Task: estimate the PET-MAD-S 1.6 (machine-learned potential) result for AlTh₂ (I4/mcm, tetragonal).
Answer: volume 28.3 Å³/atom

Task: estimate the DFT-PBEsol result for a neutral Se vacancy in Cd3S2Se (P31m) (36-atom cell).
Answer: mean outward shift of the defect site's first shell of neighbours -0.290 Å and largest shift of a host atom 0.636 Å

Q: What does DFT (r2SCAN) give for the (112̄0) FLi₂ surface (P3̄m1, trigonal) (5.8 Å slab)?
A: The work function is 2.54 eV.

Q: What does WC give for a (001) film of Cr (about 10 Å thick, with Ni for the outermost Cr)?
A: The work function is 4.95 eV.

Task: estimate the DFT-PBE result for a sheet of Sn3S2Se4 (C2/m) (1 layer).
Answer: ionization energy 5.83 eV

Q: What does DFT (LDA) give for AlGa₂N₂P (Cm, monoclinic) (remark: doubtful: it includes the strain energy of another functional's geometry)?
A: The formation energy is -0.66 eV/atom.

Q: What does r²SCAN+D3(BJ) give for a sheet of ZrSnS4 (P2/m) (1 layer)?
A: The theoretical smallest direct gap is 1.278 eV.

Task: estimate the MACE-MPA-0 (machine-learned potential) result for neutral V_{Si} (4-fold site) in GeN₄Si₂ (R3m, rhombohedral) (28-atom supercell, elemental reference states).
Answer: formation energy 7.67 eV

Q: What does DFT-PBEsol give for S_{Cl} in AgCl₆Cs₂Sb (I4/mmm, tetragonal) (substitution level 1/18)?
A: The substitution energy is 1.79 eV.

Task: estimate the PET-MAD-S 1.6 (machine-learned potential) result for neutral V_{S} in Al₂S₃ (R3̄c, rhombohedral) (S-rich case, periodic cell with 40 atoms).
Answer: formation energy 4.13 eV

Q: What does DFT (LDA) give for a (101)-oriented film of CuNi (approx. thickness: 8 Å, orientation: {111} (parent cubic basis), substitution: Al for outermost Cu)?
A: The mean distance to the nearest neighbour is 2.429 Å, the height between the outermost atoms is 6.243 Å and the distance from a replaced site to the nearest atom of the rest of the film is 2.460 Å.

Q: What does rev-vdW-DF2 give for the (010) C₃HfNbTa surface (Imm2, orthorhombic) (9.0 Å slab)?
A: The density of states within about 0.2 eV of the Fermi level is 0.239 states/eV per atom.